Computed values

YbPt5 [P6/mmm] was studied in DFT-PBEsol, where its E_form equals -0.59 eV atom⁻¹. USiO4 [I41/amd] was studied in PBEsol+U, where its largest on-site spin moment equals 2.018 μ_B. Within DFT (r2SCAN), Cs2SnBrI3 [I4mm] is found to have an E_form of -1.44 eV atom⁻¹. Sc3AsSeS [Imm2] was studied in WC+SOC, where its calculated bandgap energy equals 0.00 eV. Within EAM (force field), Pt2NiAg3 [C2/m] is found to have a bulk modulus of 173 GPa. Within v2-sregTM, LaZn2GaAl [Imm2] (+1% biaxial strain in the (001) plane, other dimensions held) is found to have a N(E) within ~0.2 eV of EF of 0.299 states/eV per atom. Within HSE06+D3, C10H10Cl2HgN6O2 [P-1] (at 1 GPa) is found to have a largest N–ligand distance in the first coordination shell of 1.330 Å and a volume change of -6.952 %. BaHgCu2P2 [P-3m1] was studied in DFT-PBEsol, where its N(E) within ~0.2 eV of EF equals 0.231 states/eV per atom. V2RhPd [P4/mmm] was studied in hybrid DFT (HSE06) (remark: without LO-TO splitting), where its top zone-centre optical mode equals 302 cm^-1. NiGaF5 [Immm] was studied in DFT (r2SCAN) (remark: doubtful), where its calculated bandgap energy equals 2.41 eV. Within evGW0@r2SCAN, C11H15AgCl2N2O2 [P1] is found to have a calculated minimum direct energy gap of 3.086 eV. CdNi2 [Pnma] was studied in r2SCAN+rVV10, where its E_form equals 0.15 eV atom⁻¹. Within DFT-PBEsol, ordered Ca0.8Sr0.2Te [R-3m] is found to have an E_form of -1.67 eV atom⁻¹. Within PET-OMAD-S (machine-learned potential), TeSe3O [P1] (+4.5% uniaxial strain along [010], other dimensions held) is found to have a strain energy Es of 4.132 meV per atom and an applied uniaxial stress (σ > 0 for tension) of 1.012 GPa. Within DFT (r2SCAN), Ti2Rh3 [Immm] is found to have an atomic volume of 14.7 Å^3/atom. Within MACE-MPA-0 (machine-learned potential), Al5PAs4 [Imm2] is found to have a ΘD (elastic) of 389.4 K.